Calculated properties

With rev-vdW-DF2, we obtain for Al(Me-amd)(N(CH₃)₂)2 on the mixed Al/Sc termination of Al₃Sc(111) (Me-amd: N,N'-dimethylacetamidinate) (remark: this method missed its lab check) an adsorption energy E_ads (negative = bound) of -1.83 eV and a formation energy w.r.t. Al(s) + CH₄(g) + NH₃(g) + H₂(g) of 4.88 eV.

With RPBE, we obtain for B2H6 adsorbed on Mo(110), with half a layer of O in threefold hollows (2×1) (coverage 0.89 per nm², intact) (remark: not checked against measurements; at best metastable, as a reacted form is lower in r2SCAN+rVV10) an adsorption energy (negative if bound) of -0.03 eV.